GGA-PBEsol predicts that the (100) surface of ZrCoSi in P4/nmm (5.6 Å film) has a near-Fermi-level density of states (DOS, window half-width ≈ 0.2 eV) of 1.065 states/eV per atom. HSE gives the (100) surface of MnFeAl2 in I-4m2 (7.2 Å film) (remark: doubtful: it includes the strain energy of another functional's geometry) a surface formation energy of 1.61 J/m2. LDA gives a Ta-on-Sb substitution (5-fold site) in stibnite (S3Sb2) (1/16 substitution) (remark: doubtful: the moment doesn't fit the electron count, so bands are partly filled on this k-mesh) a total spin magnetic moment of the cell of 0.772 μ_B and a maximum local spin moment of 0.419 μ_B. r²SCAN gives the (010) FeGa3Mg2 surface in Cmcm (film 8.5 angstroms in thickness) (remark: doubtful) an electron spin polarization in an energy window around E_F of -15.35 %. HSE predicts that a neutral Nb vacancy defect (site 5 of 5) in Nb11W in Immm (Nb-rich case, periodic cell with 36 atoms) (remark: doubtful: it includes the strain energy of another functional's geometry) has a formation energy of 3.37 eV. SCAN gives a neutral O interstitial in NaCaLuH6 in P-6 (54-atom cell, from the pure elements) (remark: doubtful: it includes the strain energy of another functional's geometry) a formation energy of -3.80 eV. HSE gives the (010) AuCoNa2O4 surface in Amm2 (film 5.4 angstroms in thickness) (remark: not the ground state) a theoretical VBM–CBM gap of 2.29 eV. HSE12s gives the (101) Fe4Hf5Pd surface in P4/mmm (film 9.1 angstroms in thickness) a theoretical VBM–CBM gap of 0.00 eV. PET-OMat-S (machine-learned potential) predicts that NiV5 in Cmmm has a mean atomic volume of 12.9 Å³ per atom. r²SCAN predicts that Pd2Sc3Zr in P4/mmm has a lattice parameter along the a axis of 3.325 Å, a length of lattice vector c of 10.77 Å, a density of 6.125 g/cc, a mean distance to the closest neighbouring atom of 2.905 Å and a separation of the closest pair of atoms of 2.832 Å. r²SCAN gives the (100) MgMnPd6 surface in I4mm (film 7.8 angstroms in thickness) a total magnetic moment per atom of 0.64 μB/atom. LDA gives a Hf-on-Ti substitution in a sheet of I2S2Ti (1/8 substitution) a CBM depth below vacuum of 5.29 eV.